Simulation summary

When FeCoPd4Si10 (C2/m) is calculated with PBEsol+DMFT, the largest local d moment surviving at long times in the paramagnet is 0.357 μ_B, the largest instantaneous d-shell moment m_inst is 1.705 μ_B and the quasiparticle mass enhancement 1/Z is 1.192.